Calculations on PbSi5N8 (I-4) with GFN1-xTB (tight binding) yield a mean electron mass of 0.94 m_e.
With PBE+D3(BJ), we obtain for ordered W0.5Mo0.5S2 (P-6m2, hexagonal) a mean electron mass of 0.55 m_e.
With AM05, we obtain for LaLuAl2O6 (I-42m, tetragonal) a mean electron mass of 0.73 m_e.
With DFT (PBEsol), we obtain for germanium nitride (Ge3N4) (I-43d, cubic) (under uniaxial strain of +2.4% in the [110] direction, other dimensions fixed) a mean electron mass of 0.20 m_e.
Calculations on La2YLuO6 (Pm, monoclinic) ((100) biaxial strain, ε_∥ = +1.6%, ε_⊥ = 0) with DFT (PBE) yield a mean electron mass of 1.44 m_e.
Calculations on AuBiSbCl (R3m, rhombohedral) (at 1 GPa) with DFT-LDA yield a mean electron mass of 0.25 m_e.
Calculations on Li4GeO4 (P-1) with DFT (PBEsol) yield a mean electron mass of 0.58 m_e.
With TASK, we obtain for InAl2P3 (P3m1) (at 8 GPa) a mean electron mass of 0.33 m_e.
Calculations on Na2SnCl6 (Fm-3m) with r2SCAN meta-GGA yield a mean electron mass of 0.45 m_e.
Calculations on barium nickel fluoride (BaNiF4) (Cmc21, orthorhombic) (under uniaxial strain of +1.5% in the [100] direction, other dimensions fixed) with vdW-DF (remark: doubtful) yield a mean electron mass of 1.85 m_e.
Calculations on zincblende aluminum antimonide (lattice parameters set to GaSb values) with DFT (PBEsol) (remark: doubtful) yield a mean electron mass of 0.32 m_e. When unstrained AlSb (F-43m) is measured, the electron mass is 0.3 m_e (approximate).
Calculations on BaAl2HfO6 (P4/mmm, tetragonal) (at 5 GPa) with r2SCAN meta-GGA yield a mean electron mass of 0.57 m_e.
Calculations on ordered Ga0.5Al0.5N (Cm, monoclinic) with r2SCAN meta-GGA yield a mean electron mass of 0.26 m_e.
Calculations on Ga2AlP2As (P3m1, trigonal) with r2SCAN meta-GGA yield a mean electron mass of 0.38 m_e.
Calculations on Ba4PbTi5O15 (P4/mmm, tetragonal) (-0.5% strain applied along the [110] axis) with r2SCAN meta-GGA yield a mean electron mass of 0.66 m_e.
Calculations on h-BN (P63/mmc) (+2% biaxial strain in the (0001) plane) with DFT-LDA yield a mean electron mass of 0.50 m_e.
With r2SCAN meta-GGA, we obtain for BaSrZr2O6 (Imm2, orthorhombic) (at 8 GPa) a mean electron mass of 0.66 m_e.
Calculations on Pb3ZnS3Se (Pm) with r2SCAN meta-GGA yield a mean electron mass of 0.62 m_e.
Calculations on ordered CaBr1.5Cl0.5 (Pm, monoclinic) (under uniaxial strain of +2.4% in the [001] direction, other dimensions fixed) with r2SCAN meta-GGA yield a mean electron mass of 0.77 m_e.
With PBE+D3(BJ), we obtain for Sb4Se3Te3 (Pm) (-2% uniaxial strain along [100]) (remark: doubtful: the gap is so narrow that the bands may be inverted) a mean electron mass of 0.31 m_e.
With DFT (PBE), we obtain for Mg6ZnS7 (R-3m, rhombohedral) (ε_biax = -2.25% in the (0001) plane) a mean electron mass of 0.42 m_e.
Calculations on Si2N2O (Cmc21) (-1% uniaxial strain along [100]) with SCAN yield a mean electron mass of 0.45 m_e.
With r2SCAN meta-GGA, we obtain for LuYAl2O6 (P4/mmm, tetragonal) a mean electron mass of 0.47 m_e.
With DFT (PBE), we obtain for GaB5P6 (P31m, trigonal) a mean electron mass of 0.31 m_e.